{"formula": "Zr3TaC4", "sg": "Pm-3m", "xc": "PET-OMAD-S (machine-learned potential)", "bulk modulus [GPa]": 236}
{"formula": "Rb", "sg": "I4/mmm", "xc": "DFT-PBEsol", "bulk modulus [GPa]": 3, "observed": "Rb (cubic, Im-3m): bulk modulus = 2.6 GPa (298 K)"}
{"formula": "rock-salt strontium selenide", "sg": "Fm-3m", "xc": "DFT-PBEsol", "bulk modulus [GPa]": 45, "observed": "bulk modulus = 43 GPa (NaCl type, mean cation polyhedral modulus, equals crystal's by symmetry)"}
{"formula": "BaSiF6 (barium silicofluoride)", "sg": "R-3m", "xc": "PET-OMAD-S (machine-learned potential)", "bulk modulus [GPa]": 57}